crystal & symmetry & theory & net spin moment [μB per atom] \\
\hline
Hf2FeCo3 & R-3m & DFT-r2SCAN & 0.87 \\
Al2Fe3Mn & Cmmm, No. 65 & DFT-r2SCAN & 1.71 \\